First-principles data

α-cristobalite SiO2(101) with 4.9 Si-H per nm², C atom (in C5H9O2; bonded to H, O and 2 C) of reacted acetylacetone (enol) (turned into C5H9O2 (with H from the slab, on Si)), coverage 0.61 per nm² | PBEsol ΔSCF on r2SCAN+rVV10 geometries (remark: not checked against measurements; other products may be lower) | C 1s binding energy shift vs. gas-phase acetylacetone (reference C bonded to O and 2 C, bond lengths to non-H atoms 1.25, 1.43 and 1.50 Å): -0.89 eV